First-principles data

RPBE run on Ho4OsZn3 intermetallic in Im-3m, No. 229, (1 1 0) facet finished: DFT (RPBE) adsorption energy for H* = -0.91 eV